| Crystal | Symmetry | Case | Theory | Remark | Result |
|---|---|---|---|---|---|
| Ag1 Ni1 Sb2 | P$\bar{3}$m1 | - | r2SCAN+rVV10 | - | ρλ perpendicular to the c-axis 11.45 10⁻¹⁶ Ω m²; ρλ along the c-axis 21.76 10⁻¹⁶ Ω m² |
| Al3 Co4 Ge1 | Pmmm | - | HSEsol | - | electronic density of states near the Fermi level (within about 0.4 eV) 0.257 states/eV per atom; spin polarization near the Fermi level 16.84 %; maximum site-projected spin moment 0.881 Bohr magnetons |
| Cd5STe4 | R3m | -1.6% uniaxial strain along [1-100] | PBEsol | - | V/N 32 A^3/atom |
| Ga1 Mg1 Ni1 Ru1 | Pmmm | - | PBEsol | - | ΔH$_f$ -0.3 eV atom⁻¹ |
| Fe1 Ge1 N2 | P6$_3$/mmc | - | PBEsol | - | wavenumber of the lowest-lying optical phonon at the Brillouin zone centre (negative if imaginary) 66.70 cm⁻¹ |
| Cs1 Gd1 O2 | P6$_3$/mmc | - | HSE06 | without LO-TO splitting | ω$_{max}$(Γ) 466 cm⁻¹ |
| Bi2OS2 | P4/nmm | +1.5% biaxial strain in the (110) plane | rVV10 | - | wavenumber of the lowest-lying optical phonon at the Brillouin zone centre (negative if imaginary) -53.29 cm⁻¹ |
| Nb1 S8 W3 | C2/m | - | rVV10 | - | V/N 19 A^3/atom |